Crystal	Case	Theory	Remark	Result
uncovered, distorted (100) face of TaN in its cubic phase	C atom (in C3H9Si; bonded to 3 H and Si; C-Si 1.89 Å; one of 2 alike) of reacted SiMe3Cl (split into C3H9Si (on Ta) and Cl (on Ta)), adsorbed at an areal density of 0.65/nm²	r2SCAN ΔSCF on r2SCAN+rVV10 geometries	not checked against measurements; the thin slab distorts; the surface is metastable, as it has a lower form; the slab is probably too thin, so it may be 0.4 eV off; other products may be lower	BE(C 1s) + Φ(adsorbate-free surface) − BE(C 1s, C bonded to 3 H and Si in SiMe3Cl gas) -2.72 eV; initial-state part of the C 1s shift (relative to C bonded to 3 H and Si in gaseous SiMe3Cl, after adding the adsorbate-free surface's work function) -0.83 eV; final-state (screening) part of the C 1s shift (relative to C bonded to 3 H and Si in gaseous SiMe3Cl, after adding the adsorbate-free surface's work function) -1.89 eV
Si–O bond cleavage in Si(OSiH3)2F-OSiH3 (SiO2 cluster model) by HF with H3PO4 in aqueous solution	with 3 extra water molecules treated explicitly, 1 mol L⁻¹ preassembled etchant, via an associative pathway	PBE0-D3(BJ)/SMD//B3LYP-D4	this method missed its lab check	G(reactant complex) − G(separated reactants) at 25 °C 30.8 kJ mol⁻¹; Gibbs energy of activation for TS1 measured from the separated reactants (Si-F formation and H transfer, 25 °C) 64.4 kJ mol⁻¹; Gibbs free energy at 25 °C of adduct intermediate Int1 referenced to the infinitely separated reactants 46.3 kJ mol⁻¹; ΔG(separated reactants → adduct Int2) at 25 °C 51.8 kJ mol⁻¹; ΔG(TS3, Si–O cleavage) vs. separated reactants at 25 °C 60.0 kJ mol⁻¹; ΔGPC relative to isolated reactants (T = 25 °C) 34.0 kJ mol⁻¹
fluorinated wurtzite ZnO(10-10), with 11.9 F per nm²	Cl atom (in Cl3Hf; bonded to Hf, and to 2 Zn of the surface) of reacted HfCl4 (split into Cl3Hf (on F, O and Zn) and Cl (on Zn)), adsorbed at an areal density of 0.75/nm²	PBEsol ΔSCF on r2SCAN+rVV10 geometries	not checked against measurements; the surface is metastable, as it has a lower form; other products may be lower	Cl 2p3/2 binding energy minus that of Cl bonded to Hf in gaseous HfCl4 -0.25 eV
amorphous In-Ga-Zn-O (In:Ga:Zn = 4:2:3)	O atom (bonded to 2 In and 1 Ga; 3.55 Å from the defect) at an O vacancy (charge +2; the missing O was bonded to 1 In, 1 Ga and 2 Zn; nearest metals Zn at 2.3 Å, Zn at 2.3 Å, Ga at 2.9 Å, Ga at 3.2 Å and In at 3.7 Å)	DFT (r2SCAN)	not checked against measurements; a learned potential made the glass; includes a lasting rearrangement of the glass; without the cell's charged background, about 0.2 eV higher per unit of positive charge; with the core hole its sign may differ	ΔEB(O 1s, initial state) with respect to the pristine-film O average -0.15 eV; defect-induced initial-state shift in the O 1s binding energy of the same atom -0.17 eV
amorphous In-Ga-Zn-O (In:Ga:Zn = 1:3:2)	O vacancy (charge +1; the missing O was bonded to 1 In and 2 Ga; nearest metals Ga at 1.8 Å, Ga at 1.9 Å, In at 2.7 Å, Zn at 3.4 Å and In at 3.5 Å)	hybrid DFT (HSE06)	not checked against measurements; a learned potential made the glass	energy of charge state q minus the mean energy of states q−1 and q+1 (q is never stable when positive) 1.21 eV
F atom adsorbed on the Si-terminated CoSi2(111) surface	-	r2SCAN+rVV10//rev-vdW-DF2	the same calculation in rev-vdW-DF2 missed its lab check	Ead (negative = bound) -4.88 eV; reaction energy of formation from gaseous HF and gaseous H2 -1.21 eV
the reaction Ru(EtCp)(dmpd)* + H* → Ru(dmpd)* + EtCpH* on Ru(0001) precovered with 10.1 H per nm²	1.59 nm² cell, EtCpH: 1-ethylcyclopentadiene, dmpd: 2,4-dimethylpentadienyl	rev-vdW-DF2	this method missed its lab check on clean surfaces' barriers; the search may have missed a lower arrangement of the layer; only an estimate, as no saddle converged	barrier height from the separately adsorbed reactants 1.70 eV
solid Mo(C11H14)(CO)3 (C11H14 has SMILES CC1Cc2ccccc2C1C)	molecular crystal, space group P212121, 4 formula units per primitive cell, hypothetical packing copied from the Cr analogue	r2SCAN-D4//rev-vdW-DF2	the same calculation in rev-vdW-DF2 missed its lab check on differences between like compounds	sublimation energy excluding zero-point and thermal contributions 112.1 kJ mol⁻¹; sublimation enthalpy at 298 K from the static energy with a −2RT correction 107.1 kJ mol⁻¹; D4 London dispersion contribution to the sublimation energy (no vibrations) 58.8 kJ mol⁻¹
one Cr atom on free-standing graphene with a single C vacancy under 2% biaxial tensile strain	at the top of the penetration barrier	r2SCAN+rVV10	-	distance of the atom from the monolayer mid-plane 0.00 angstrom; q_Bader(Cr) 1.15 e; Hirshfeld spin moment of Cr 2.39 Bohr magnetons; total magnetisation 2 Bohr magnetons; shortest Cr–C interatomic distance 1.75 angstrom; deformation energy, E_def, of the 2D sheet 1.03 eV
F-exchanged α-cristobalite SiO2(101) (initially 4.9 single silanols per nm², 1.2 OH per nm² replaced by F)	reaction OH(surface) + 1/2 F2(g) → F(surface) + 1/2 O2(g) + 1/2 H2(g), simulation cell with a 1.63 nm² cross-section parallel to the surface	rev-vdW-DF2//r2SCAN+rVV10	not checked against measurements	coverage-averaged reaction energy, 0 → this coverage -0.60 eV
self-trapped holes (a peroxide at charge +2) in amorphous In-Ga oxide (In:Ga = 1:5)	on atoms within a few Å of an O site at the top of the valence band, originally bonded to Ga at 1.81 Å, Ga at 1.98 Å, In at 2.07 Å	DFT (r2SCAN)	a learned potential made the glass; not checked against measurements, and a related check on crystals missed; a single hole may be bound too weakly; one site in one model; the holes would rather be in the valence band	transition level ε(2+/1+) measured down from the CBM 2.09 eV; transition level ε(2+/1+) measured from the VBM -0.02 eV
decomposition of surface-bound CH2CH(CH2)O to surface-bound CH2CH(CH)O and hydrogen adatom on Rh(211)	-	rev-vdW-DF2	not checked against measurements	ΔE of reaction with adsorbates at infinite separation -0.40 eV
Ca and Sn co-doped wurtzite GaN (25% and 25% of cation sites, respectively)	fully relaxed, single Ga24Ca12Sn12N48 SQS	DFT (r2SCAN)	not checked against measurements; the gap is narrow, which makes responses unsure	piezoelectric coupling coefficient kt^2 5.5 %
formation of the RuClBr⁺/Br⁻ ion pair in electron collisions with free RuClBr2 molecules	-	PBE0-D3(BJ)//ωB97X-D3(BJ)	not checked against measurements	minimum energy thermochemically required for the reaction at 0 K 8.20 eV
single cobalt atom on the (100) face of copper	-	transition-state theory on RPBE with r2SCAN+rVV10's prefactor	the same calculation in r2SCAN+rVV10 missed its lab check on barriers; the prefactor is assumed, and may be tenfold off	surface exchange rate per path for the adatom at 25 °C 3.5 s⁻¹; surface exchange rate per path for the adatom at 100 °C 910 s⁻¹; surface exchange rate per path for the adatom at 250 °C 520000 s⁻¹; surface exchange rate per path for the adatom at 400 °C 1.7e+07 s⁻¹
a-HfO2 between two Ti3AlC(001) contacts	C atom (bonded to 6 Ti at 2.07 to 2.12 Å; 2.0 Å into the electrode from the electrode's outer plane) in a stack	PBEsol ΔSCF on r2SCAN geometries	atoms' shifts narrowly missed their lab check; one small model of the interface; the stack's own moments are left out	binding energy of the carbon 1s core level from the Fermi energy, calibrated using one experimental line 282.45 eV; C 1s BE shift vs. the electrode-interior average 0.00 eV; initial-state (IS) term of the C 1s core-level shift (CLS) with the mean line inside the electrode set to zero 0.00 eV; C 1s BE shift due to final-state effects, relative to the mean BE inside the electrode 0.00 eV
HNMe2 adsorbed on Si(100)-(2×1), with one OH and one H on each dimer, and every OH on the same side of the row	coverage 0.85 per nm², intact	rev-vdW-DF2//r2SCAN+rVV10	not checked against measurements	energy of adsorption, negative when adsorption is favorable -0.84 eV
aluminum interstitial in amorphous Al2SiO5	EF − E_VBM = Eg/2	DD-PBE0 on r2SCAN geometries	not checked against measurements; a learned potential made the glass	energetically favoured charge state 3 e
amorphous SiO2 on rutile SnO2(101)	O atom (bonded to 1 Si at 1.62 Å and 2 Sn at 2.10 to 2.19 Å; at the interface) in a stack	r2SCAN ΔSCF on HSE06 geometries	atoms' shifts narrowly missed their lab check; one small model of the interface	core-level O 1s binding-energy shift (relative to the mean line inside the rutile SnO2) 0.76 eV
free-standing (101) slab of polar orthorhombic (Pca21) Hf0.5Zr0.5O2 with 8 cation layers	polar axis c, Hf and Zr in alternate planes, at -3% biaxial strain, bare, faces named by its polarization as cut	one-shot HSE06 on r2SCAN+rVV10 orbitals and geometries	not checked against measurements; the film left that phase as it relaxed, and what it became depends on the search	surface excess energy per unit area, averaged over both sides and referenced to the equally strained crystal 1.626 J/m2; total energy referenced to the zero-strain bulk monoclinic phase (space group P21/c) 583.8 meV per cation
the aqueous cleavage of the Si-N bond of SiF3-NHSiH3 (a cluster model of silicon nitride) by F⁻	no further explicit waters, etchant at 1 mol/L, associative path	ωB97M-V/SMD//B3LYP-D4	this method missed its lab check; rough, as its top isn't a saddle; with so few waters the separated reactants lie too high, so the etchant seems too reactive; ωB97M-V's Si-N barriers are far below those from measured etch rates	gas-phase electronic energy component of the Gibbs free energy of activation at 25 °C 256.0 kJ mol⁻¹; contribution of implicit solvation to the free energy of activation at 25 °C -19.1 kJ mol⁻¹; ZPE part of the Gibbs barrier (25 °C) -11.7 kJ mol⁻¹; thermal enthalpy term in the activation free energy at 25 °C 2.9 kJ mol⁻¹; contribution of the entropy of activation to ΔG‡ at 25 °C (−TΔS‡) -8.1 kJ mol⁻¹
a free-standing (110) film of 6 cation layers cut from tetragonal (P42/nmc) ZrO2	indexed on a 3.6 × 3.6 × 5.2 Å cell, at +3% biaxial strain, bare, held to its symmetry	HSE06 on r2SCAN+rVV10 geometries	not checked against measurements	bulk energy difference ΔE (equally strained parent crystal minus unstrained monoclinic P21/c) 172.7 meV per cation
AlN	V_N-H_i, charge +1, spin 1/2, about C1 symmetry, nucleus: Al with 3 N at 1.85 to 1.89 Å, 3.17 Å from the atom with the most spin	hybrid DFT (HSE06)	this charge is never the stable one	²⁷Al quadrupolar coupling constant 15.6 MHz; quadrupolar asymmetry parameter ηQ 0.26; net unpaired spin inside the atomic Voronoi polyhedron 0.220 electrons; s-projected spin magnetization within the atom's PAW sphere 0.024 electrons; PAW-sphere p spin population of the atom 0.049 electrons; integrated d spin density inside the atomic PAW sphere 0.010 electrons
the gas-phase dissociative ionization e⁻ + SiH2(nPr) → SiH(nPr)⁺ + H + 2 e⁻	-	B2GP-PLYP-D3(BJ)//ωB97X-D3(BJ)	not checked against measurements	minimum energy thermochemically required for the reaction at 0 K 10.64 eV
gas-phase reaction Si(NMe2)4 → Si(NMe2)3 + NMe2	-	a collision-limit estimate on ωB97M(2)//PBE0-D3(BJ)	not checked against measurements	log10 of an upper bound on the high-pressure rate constant in s⁻¹ at 200 °C -24.8; log10 of an upper bound on the high-pressure rate constant in s⁻¹ at 300 °C -16.8; log10 of an upper bound on the high-pressure rate constant in s⁻¹ at 400 °C -11.1
acac(ads) + CH3OH(ads) → Hacac(ads) + CH3O(ads) on Mo(321)	Hacac: acetylacetone (enol), acac: acetylacetonate	RPBE//rev-vdW-DF2	not checked against measurements	ΔE of reaction with adsorbates at infinite separation -0.68 eV
aniline adsorbed on bare In0.5Ga0.5As(110)	0.69 intact molecules per nm²	RPBE-D3//r2SCAN+rVV10	the same calculation in r2SCAN+rVV10 missed its lab check; the alloy is an ordered stand-in	energy of adsorption, negative when adsorption is favorable -1.10 eV
aqueous cleavage of the Si-H bond of Si(SiH3)3-H (a cluster model of silicon) by water (helped by F⁻)	associative pathway, 3 additional explicit waters, etchant concentration 1 mol/L	r2SCAN-D4/SMD//B3LYP-D4	this method missed its lab check	Gibbs free energy of activation ΔG‡ at 25 °C for the greatest climb from the reactants or any previously reached minimum 132.9 kJ mol⁻¹; log₁₀(k_TST/s⁻¹) per bond (25 °C, [etchant] = 1 M) -10.5
breaking of the Hf-O bond in a cluster model of HfO2, Hf(OH)3-OHf(OH)3, on reaction with F⁻ in the aqueous phase	no further explicit waters, etchant at 1 mol/L, a path on which the metal first binds the new group	ωB97M-V/C-PCM//B3LYP-D4	this method missed its lab check; includes the metal's uptake of water; the metal may hold too few waters; with so few waters the separated reactants lie too high, so the etchant seems too reactive; forms with a further bridge, which can be much lower, were left out	G(reactant complex) − G(separated reactants) at 25 °C -53.9 kJ mol⁻¹; first transition-state free energy referenced to the reactants at infinite separation (hafnium–fluorine bond formation, 25 °C) -36.2 kJ mol⁻¹; relative free energy ΔG of IM1 at 25 °C (bond still intact, new ligand other than water at the metal centre, separated reactants taken as zero) -133.4 kJ mol⁻¹; Gibbs free energy change from the isolated reactants to the second transition state (hydrogen transfer) at 25 °C -10.5 kJ mol⁻¹; Gibbs free energy of the second intermediate (bond intact, new non-water ligand on the metal) relative to the separated reactants at 25 °C -65.1 kJ mol⁻¹; ΔG(TS3, Hf–O cleavage) vs. separated reactants at 25 °C 0.7 kJ mol⁻¹
first transition state in the aqueous cleavage of the Si-Si bond of Si(SiH3)2(OH)-SiH3 (a cluster model of silicon) by F⁻	no further explicit waters, etchant at 1 mol/L, associative path; at this point: Si-F forms	B3LYP-D4/C-PCM	-	d(Si–Si) for the bond to the leaving group 2.342 angstrom; imaginary frequency magnitude 124 cm-1; interatomic distance r(Si-F) for the developing bond 2.350 angstrom; entering group–reaction centre–leaving group angle 76 deg
amorphous In-Ga-Zn-O (In:Ga:Zn = 1:2:1)	Ga atom (bonded to 5 O; to 4 O without the defect; 3.91 Å from the defect) at interstitial H (charge -1; as a hydroxyl; nearest metals In at 2.5 Å, In at 2.6 Å, In at 2.6 Å, Ga at 2.9 Å and In at 3.0 Å)	DFT (r2SCAN)	such values missed their lab check; a learned potential made the glass; it may ionize in a larger cell; metals trap two of the electrons, and in HSE06 such forms are almost never as stable as charge +1; includes a lasting rearrangement of the glass	⁷¹Ga C_Q 13.2 MHz; ηQ 0.51
two-atom system of uncharged Y and Lu in free space	CM-frame energies, classical scattering off the repulsive wall of the lowest electronic state found	scalar-relativistic Hartree-Fock	not checked against measurements	diffusion cross-section Q⁽¹⁾ at E = 100 eV 5.14 Å²; diffusion cross-section Q⁽¹⁾ at E = 300 eV 3.24 Å²; diffusion cross-section Q⁽¹⁾ at E = 1000 eV 1.82 Å²; diffusion cross-section Q⁽¹⁾ at E = 3000 eV 1.01 Å²